## rutile stannic oxide, O<sub>i</sub> center, lowest formation energy configuration for each q
DFT (r2SCAN) results
remark: not checked against measurements
relaxation volume of the defect with charge 0: 5.9 Å3
rate of change of formation energy with (001) in-plane biaxial tensile strain at charge 0: -47 meV/%
formation energy change per unit tensile strain under [100] uniaxial stress, defect charge 0: -9 meV/%

## CsCl-type LuPd in Pm-3m, r2SCAN structure
HSE06 + Boltzmann transport with a constant relaxation time results
remark: the same calculation in r2SCAN missed its lab check on Hall coefficients for a constant mean free path
ordinary Hall coefficient R<sub>0</sub> in the weak-field limit at 295 K (negative for electron-like carriers): -0.702 ×10⁻¹⁰ m³/C

## Sc-doped, O-deficient tetragonal Hf<sub>0.5</sub>Zr<sub>0.5</sub>O<sub>2</sub> (P42/nmc) with Sc on 12.5% of cation sites and compensating vacancies on 3.12% of O sites, relaxed lattice parameters and positions (zero stress), one Hf<sub>14</sub>Zr<sub>14</sub>Sc<sub>4</sub>O<sub>62</sub> SQS, no configurational averaging
HSE06 on r2SCAN+rVV10 geometries results
remark: the same calculation in r2SCAN+rVV10 missed its lab check
relative energy (polar Pca2_1 phase = 0): 9.6 meV per formula unit

## gaseous AgO, name: silver monoxide
binary-encounter-Bethe (BEB) theory on Hartree-Fock orbitals with an ωB97M-V threshold results
remark: not checked against measurements; Hartree-Fock's electronic state may differ from DFT's
k<sub>ion</sub> (Maxwellian electrons, k<sub>BT</sub> = 2 eV): 1.7e-16 m³/s
k<sub>ion</sub> (Maxwellian electrons, k<sub>BT</sub> = 3 eV): 1.3e-15 m³/s
k<sub>ion</sub> (Maxwellian electrons, k<sub>BT</sub> = 5 eV): 8.1e-15 m³/s
k<sub>ion</sub> (Maxwellian electrons, k<sub>BT</sub> = 10 eV): 4.2e-14 m³/s

## low-density a-InGaZnO<sub>4</sub> model with ρ = 5.24 g·cm⁻³, O atom (bonded to 2 In and 1 Ga; 2.68 Å from the defect) at an O vacancy (charge 0; the missing O was bonded to 1 Ga and 3 Zn; nearest metals Ga at 1.6 Å, Zn at 1.7 Å, Zn at 2.5 Å, Zn at 2.6 Å and Zn at 3.7 Å)
DFT (r2SCAN) results
remark: such values missed their lab check; a learned potential made the glass
¹⁷O quadrupolar coupling constant C_Q: 5.97 MHz
electric field gradient asymmetry parameter: 0.35

## boron monoarsenide (BAs) in F-43m, (111) ISF, n = 10×10²⁰ cm⁻³
LDA on r2SCAN geometries results
remark: not checked against measurements
fault energy per unit area: 48.0 mJ/m²

## Cu native-oxide surrogate, Cu<sub>2</sub>O(100) with 5.6 bridging OH per square nanometer, reaction O-H* + Ru(cymene)(chd) → O-Ru(cymene)(chd·H)* (Ru(cymene)(chd) = (1,3-cyclohexadiene)(p-cymene)ruthenium), 1.43 nm² surface unit cell
r2SCAN+rVV10 results
remark: this method missed its lab check on barriers; a lower path may exist
transition-state energy relative to the separated reactants: -0.01 eV

## amorphous HfO2 with 6.7 OH per nm², reaction MoCl5 → MoCl4* + Cl* at a full inhibitor layer of bis(dimethylamino)dimethylsilane (bound by SiMe2(NMe2)2 + H* → SiC4H12N* + C2H7N; 1.7 per nm²), 1.19 nm² cell, gas at 10 Pa
transition-state theory on HSE06-D3(BJ)//r2SCAN+rVV10 results
remark: not checked against measurements; a higher saddle may lie on the way; a surface atom is drawn up, over an unknown barrier; an unconfirmed saddle; its electronic state is in doubt; one patch of a glass that a learned potential made; the product can fall back, so it assumes a further step that takes 1 s; with estimated vibrations
log10 of the net rate per site in s⁻¹ at 250 °C, for this reaction in the absence of competing ones: 2.9
log10 of the net rate per site in s⁻¹ at 400 °C, for this reaction in the absence of competing ones: 2.0
log10 of the net rate per site in s⁻¹ at 550 °C, for this reaction in the absence of competing ones: 1.1